compound, symmetry, case, functional, remark, result, measured
Hf1 Sb1 Zn2, I4̄m2, -, HSE06, -, average DOS within approximately ±0.2 eV of the Fermi level 0.270 states/eV per atom; ⟨vF⟩ 6.874 10⁵ m/s, -
ordered In₀.₂₅Ga₀.₇₅Te₀.₂₅Se₀.₅S₀.₂₅, Cm, -, HSE06+D3(BJ), -, electron band mass 0.19 m₀, -
dehydroxylated pyrophyllite (Al₂Si₄O₁₁), -, -1.5% uniaxial strain along [010], HSE06+D3(BJ), -, lowest zone-center optical phonon frequency (negative if imaginary) 60.32 cm-1, -
Mg1 S3 Zn2, Imm2, on the lattice of MgZn2Se3, HSE06, -, calculated lowest direct bandgap 3.008 eV, -
Al2 Hf6 Pt1, P6̄2m, "-3% biaxial strain in the (11-20) plane, other dimensions held", SevenNet-0 (machine-learned potential), -, energy relative to the unstrained structure 30.07 meV/atom; ⟨σ∥⟩ (tension positive) -8.415 GPa, -
PdPtGeSi, Pmc21, on the lattice of CoPtGeSi, PBEsol, -, electron-phonon resistivity at 300 K 14.2 micro-ohm cm, -
Cs2 F6 In1 Tl1, Fm3̄m, -, HSE06, -, lattice parameter a 9.554 Å; ρ 5.324 g/cm³; average nearest-neighbor distance 2.409 Å, -
cubic strontium fluoride, Fm3̄m, started as fluorite, PET-OMAD-S (machine-learned potential), -, "speed of sound (longitudinal, polycrystalline) 5.267 km/s; polycrystalline shear wave velocity 2.848 km/s; Debye characteristic temperature from elastic data 376.3 K", "longitudinal speed of sound = 5.208 km/s (fluorite, 300 K, Hill average of single-crystal constants, ultrasonic pulse), transverse speed of sound = 2.856 km/s (fluorite, 295 K, Hill average of single-crystal constants, ultrasonic pulse), Debye temperature = 372.8 K (fluorite, 300 K, from elastic constants, Hill average of single-crystal constants, ultrasonic pulse)"
O2 Pb1 Sr1, Pmmn, -, r²SCAN+rVV10, -, formation energy per atom -2.04 eV/atom, -
Ag3 S2 Sb1 Se2, C2, -, r2SCAN, -, average volume per atom 25.7 Å^3/atom, -
rubidium hexafluoroiridate(V), R3̄m, -, HSE06, -, formation energy per atom -2.03 eV/atom, -
Mo2 N3 Ta1, R32, -, r²SCAN+SOC, -, average DOS within approximately ±0.2 eV of the Fermi level 0.504 states/eV per atom, -
B3 C1 Fe8, P422, -, MACE-MPA-0 (machine-learned potential), -, average volume per atom 8.9 Å^3/atom, -
Br1 Cs3 H3 K1, Pmmm, -, r2SCAN, -, ρ 2.970 g/cm³; average nearest-neighbor distance 3.119 Å; lattice parameter a 4.508 Å; cell length b 6.815 Å; lattice parameter c 9.477 Å; average distance between Cs and its 6 nearest neighbours 3.378 Å, -
As2 Ba1 Cu2, P4/nmm, -, r2SCAN, -, lowest zone-center optical phonon frequency (negative if imaginary) 57.11 cm-1, -
Pb3SnS4, P4/mmm, -, PBEsol, without LO-TO splitting, highest Γ-point phonon frequency 223 cm-1, -
ordered Hf₀.₅Zr₀.₅SeTe, P2/m, -, BEEF-vdW, without LO-TO splitting, highest Γ-point phonon frequency 211 cm-1, -
Fe1 Ni1 Pt2, P4/mmm, +0.5% biaxial strain in the (001) plane, EAM (force field), -, lowest zone-center optical phonon frequency (negative if imaginary) 101.7 cm-1, -
WNb3Se4Te4, P3m1, -, SCAN+rVV10, -, formation energy per atom -0.54 eV/atom, -
Pt5In, P-62m, "+1.6% biaxial strain in the (0001) plane, other dimensions held", vdW-DF-cx, -, average DOS within approximately ±0.2 eV of the Fermi level 1.129 states/eV per atom; energy relative to the unstrained structure 12.11 meV/atom; ⟨σ∥⟩ (tension positive) 7.272 GPa, -
Al1 Ga2 Ta1, I4/mmm, -, HSE06, -, formation energy per atom -0.27 eV/atom, -
Co2 Cu2 La1 Ni1, Cccm, -, r2SCAN, -, formation energy per atom -0.07 eV/atom, -
LiNbO3-type zinc metatitanate, -, -3% uniaxial strain along [0001], HSE06, -, calculated lowest direct bandgap 4.652 eV, unstrained ZnTiO3 (R-3): band gap = 3.06 eV
strontium dialuminate, C2/c, +1% biaxial strain in the (001) plane, rigid-ion Morse (force field), -, energy relative to the unstrained structure 1.618 meV/atom; ⟨σ∥⟩ (tension positive) 2.033 GPa, -